HfGe2O6 (P42/mnm), start: r²SCAN, carriers: holes
functional: G0W0@r²SCAN
minimum directional hole effective mass (G₀W₀): 1.99 m_e
mh* (G0W0, heaviest direction): 2.49 m_e
assured valence-band density of states effective mass in the G0W0 approximation: 2.25 m_e
hole complexity factor (G0W0): 1.1
assured hole complexity factor (G0W0): 1.1

K2ZnV2O7 (101) (P42/mnm)
functional: r²SCAN+rVV10
surface energy per unit area: 0.6 J/m2

MgHfN2 (I41/amd)
functional: r2SCAN meta-GGA
ρ: 8.59 g cm⁻³
energy relative to the most stable decomposition products: -158 meV atom⁻¹
atomisation energy per atom: 6.09 eV atom⁻¹

Ag2CuTaS4 (Pmn21)
functional: r²SCAN+rVV10
ρ: 5.75 g cm⁻³
energy relative to the most stable decomposition products: 44 meV atom⁻¹
atomisation energy per atom: 4.44 eV atom⁻¹

Cs8Pt (I4/m), compare: mixture
functional: RPBE against the same mixture relaxed again
RPBE formation energy with respect to the mixture of competing phases: 78 meV atom⁻¹

Cu3SeS2 (Imm2), start: PBEsol
functional: G0W0@PBEsol
G0W0/PBEsol hot-hole lifetime at 2 eV: 2.4 fs
inelastic mean free path λh for holes at 2 eV from one-shot GW with a PBEsol starting point: 0.5 nm
hot-electron inelastic scattering length at 5 eV by G0W0 starting from PBEsol: 3.4 nm

Ca13Zr2Ir2 (I4/mmm)
functional: r2SCAN meta-GGA
maximum on-site magnetic moment: 0.05 μB
spontaneous magnetization: 0.02 T
modulus of the electron spin polarization P(EF): 7 %

BaZrBO4F (Pm)
functional: a learned potential, harmonic, on a structure that the potential relaxed and DFT didn't
minimum optical mode frequency at Γ from a machine-learning force field (MLFF, imaginary modes negative): 66 1/cm
MLIP highest zone-center phonon frequency without the non-analytical correction: 1291 1/cm
lowest phonon frequency at cell-doubling wavevectors from a machine-learning potential (negative if imaginary): -95 1/cm
imaginary soft-mode frequency from an ML potential (most negative value, 0 if none): -95 1/cm
upper limit of the phonon spectrum predicted by an ML potential: 1436 1/cm

Cs4PrDy2BiSeS7 (10-10) (P3m1)
functional: r2SCAN meta-GGA
surface energy per unit area: 0.4 J/m2

Mg3In2B2 (R-3m)
functional: r2SCAN meta-GGA
net magnetic moment μ: 0.0 μB/atom

TaP (P-6m2), spin-orbit: if heavy
functional: Ziman's formula (on r²SCAN's electron-phonon coupling, with PBEsol's spin-orbit correction)
phonon-limited TCR at room temperature (r2SCAN, including any SOC correction): 0.411 % per K

ordered Ta0.5Nb0.5Mo (Fm-3m)
functional: r2SCAN meta-GGA
shear modulus of elasticity: 79 GPa
Young modulus: 212 GPa

Zn2AsI (101) (I-42d)
functional: r²SCAN+rVV10
surface energy per unit area: 0.4 J/m2

Mg2HgCdS4 (Pmm2)
functional: r2SCAN meta-GGA
ρ: 4.23 g cm⁻³
energy relative to the most stable decomposition products: 26 meV atom⁻¹
atomisation energy per atom: 3.16 eV atom⁻¹

La2NiIr3 (R-3m)
functional: r²SCAN, at 300 K with vibrations
mean atomic volume at room temperature (r²SCAN, lattice vibrations included): 18.47 Å3/atom

ZnSe (P4/nmm), carriers: both
functional: full matrix elements in PBEsol, on HSE06's bands
μp (full-matrix-element calculation): 38 cm²/(V s)